Q: What does rVV10 give for Fe2CrCSn in P4/mmm (+2% biaxial strain in the (001) plane)?
A: The net magnetic moment μ is 0.8 μB/atom.

Task: estimate the PET-OMat-S (machine-learned potential) result for Fe3Mn2 in I4/mmm.
Answer: elastic stiffness constant C44 114.2 GPa, Hill-averaged Poisson ratio 0.304, longitudinal sound speed in the polycrystalline material 5.894 km/s, polycrystalline shear wave velocity 3.128 km/s and Debye temperature ΘD from the average sound velocity 464.2 K

Q: What does GGA-PBEsol give for TiV2Mo in Fm-3m?
A: The electronic DOS in a window of about ±0.2 eV centered on the Fermi energy is 1.753 states/eV per atom and the average Fermi velocity is 3.671 10⁵ m/s.

Q: What does r²SCAN give for Hf3Fe in Pm-3n (remark: not the ground state)?
A: The calculated VBM–CBM gap is 0.0 eV.